Simulation summary

Calculations on the gas-phase silylation Rh(MeCp)(chd) + SiH4 → Rh(SiH3)(chd) + MeCpH (MeCpH: 1-methylcyclopentadiene, chd: 1,3-cyclohexadiene) with transition-state theory with Eckart tunneling on PBE0-D3(BJ)//ωB97X-D3(BJ) (remark: not checked against measurements; part of the path wasn't followed, so the barrier may be higher; a far lower saddle may exist; another path may be far faster) yield a log₁₀ of the rate coefficient in cm³ molecule⁻¹ s⁻¹ at 100 °C in the high-pressure limit of -32.7, a log₁₀ of the rate coefficient in cm³ molecule⁻¹ s⁻¹ at 200 °C in the high-pressure limit of -27.0, a log₁₀ of the rate coefficient in cm³ molecule⁻¹ s⁻¹ at 300 °C in the high-pressure limit of -23.5 and a log₁₀ of the rate coefficient in cm³ molecule⁻¹ s⁻¹ at 400 °C in the high-pressure limit of -21.6.